Q: What does ωB97M-V//ωB97X-D3(BJ) give for the dissociative attachment of a free electron to PF2Cl (gas phase, products PF2⁻ and Cl) (remark: not checked against measurements)?
A: The minimum energy thermochemically required for the reaction at 0 K is 2.98 eV.